First-principles data

| compound | symmetry | method | mean density of states in a window of roughly ±0.2 eV centred on EF [states/eV per atom] |
|---|---|---|---|
| Ge2Sn | I41/amd | DFT-PBEsol | 0.083 |
| TaSiSb | P4/nmm | r²SCAN+SOC | 0.192 |